When a (0001)-oriented trigonal NaTi₃W₂Fe₂Co₃As₆ surface (P3m1, No. 156) (no spin) is calculated with r²SCAN (remark: may be polar), the specific surface energy is 0.72 J/m².
We ran r²SCAN on monoclinic LiTi₃O₄ (C2/m, No. 12) and found that its highest magnetic moment on any atom is 0.49 Bohr magnetons, its volume magnetization μ_0M is 0.00 T, its Fermi-level spin polarization magnitude is 0.00 % and its magnetic energy difference ΔE = E_other − E_FM (lowest-energy other order) is -17 meV per magnetic atom.